First-principles data

- Sn2GeTe3 [P-3m1], +1.6% biaxial strain in the (10-10) plane: DFT-PBEsol mean atomic volume 29.6 Å³/atom
- PtIn2 [Fm-3m], -2% biaxial strain in the (001) plane: DFT-r2SCAN lowest q = 0 optical phonon frequency ν_opt (minus sign if imaginary) 129.2 1/cm
- PtAuCu2Zn4 [Pmmm]: DFT-PBEsol ΔE_f -0.24 eV per atom
- B2 TiRu [Pm-3m], at 1.5 GPa: DFT-PBEsol unit-cell parameter a 3.038 Å, crystallographic density D_x 8.819 g/cm3, average nearest-neighbor distance 2.631 Å, minimum distance from Ru to its nearest neighbors 2.631 Å, maximum first-shell Ru–neighbour separation r_max 2.631 Å, ΔV/V -0.637 %; vs observed: TiRu (B2, Pm-3m) at ambient pressure: a = 3.067 Å